S migration along the Σ9 (114)[11̄0] symmetrical tilt grain boundary in fcc Ir | GGA-PBEsol (remark: the same calculation in r2SCAN missed its lab check) | energy of the substitutional S above the most stable state of S there 0.38 eV | energy of the pair of substitutional S and a vacancy on Ir sites above the most stable state of S there 0.52 eV | energy of the S interstitial or interstitialcy above the most stable state of S there 0.00 eV